yttrium orthosilicate (Y₂SiO₅) (C2/c, No. 15) by HSE06, of the electrons alone, at long wavelengths => birefringence magnitude 0.032, refraction index 1.739 [experiment: Y2SiO5 (monoclinic C, C2/c): refractive index = 1.8 (single crystal)]
Ag₂HgGeTeSe₃ (Cm, No. 8) by DFT-r2SCAN => crystallographic density D_x 6.36 g cm⁻³, decomposition energy (negative if stable) 25 meV atom⁻¹, crystal binding energy relative to isolated atoms 2.70 eV per atom, D(E_F) 0.01 per eV per atom
MgTa₂N₃ (P6₃/mcm, No. 193), Cuᵢ center by the study of a defect (r2SCAN, against HSE06's band edges) => defect formation energy E_f (E_F at midgap, most favorable chemical potentials) 8.33 eV, energy to form the interstitial from its elemental reservoir at a mid-gap Fermi level 8.33 eV
Cu₈MnSn₃Se₄S₈ (Cm, No. 8) by DFT-r2SCAN => atomic volume 20.6 Å3/atom
Cu2ZrSe2S (C2/m) by DFT-r2SCAN => shear modulus 24 GPa, Young's modulus 63 GPa
HfNb₄C₄ (I4/m, No. 87) by DFT-r2SCAN => atomic volume 12.7 Å3/atom
ordered Ga₀.₅Al₀.₅Sb (P4̄m2, No. 115) by DFT-r2SCAN => shear modulus 33 GPa, Young's modulus 83 GPa
Mn₃Fe₃Ga₂ (P4̄m2, No. 115) by DFT-r2SCAN => bulk elastic modulus 115 GPa